Simulation summary

Within DFT (r2SCAN), S substituted at Ni sites of the NiAl(110)/wurtzite AlN(000-1) coincidence interface, N-terminated on the AlN side (area per solute 0.93 nm², supercell with 8:11 surface cells, rotation angle 12.4°, in-plane strains in AlN of 3.7% and -2.7%) (remark: not checked against measurements; an idealized interface, with no sites tried inside the AlN; the conductor would break within itself first) is found to have a free-surface segregation energy from a substitutional site in bulk NiAl (negative if bound) (solute on the NiAl fracture surface) of -4.21 eV.